Calculated properties

Compound & Symmetry & Method & States at the Fermi level per eV per atom of its element (Ba 5d) & States at the Fermi level per eV per atom of its element (Cu 3d) & States at the Fermi level per eV per atom of its element (Sn 5s) & States at the Fermi level per eV per atom of its element (Sn 5p) \\
\hline
tetragonal BaCu2Sn2 & P4/nmm & r2SCAN & 0.49 & 0.13 & 0.059 & 0.56 \\